Computed values

With r²SCAN+rVV10, we obtain for tetragonal SrTiO3(001), SrO-ended, hydroxylated and restructured, bearing OH bridged between two Sr as well as lattice OH, with 0.8 OH nm⁻² replaced by F (in-plane supercell area: 1.21 nm2) (remark: from a provisional projection) a mean ICOHP in the starting surface of the strontium–oxygen back bonds that remain intact, surface Sr subsequently bonded to 1 added F of -0.72 eV and a mean ICOHP of the intact Sr–O back bonds after modification, for surface Sr bonded to 1 added F of -0.71 eV. Calculations on the initially clean (010) facet of α-phase MoO3 with HBr adsorbed to a surface density of 7.0 × 10¹⁴ molecules/cm² (in-plane supercell area: 1.29 nm2) with r²SCAN+rVV10 (remark: a rebuilt layer, which a real surface needn't reach; from a provisional projection; the slab may be too thin) yield an avg. ICOHP(Mo–O) before modification (intact back bonds, lifted surface Mo bound to 3 added Br) of -2.73 eV and a mean post-modification ICOHP of the unbroken back bonds to oxygen for a lifted surface molybdenum atom bonded to 3 of the added bromine atoms of -10.21 eV.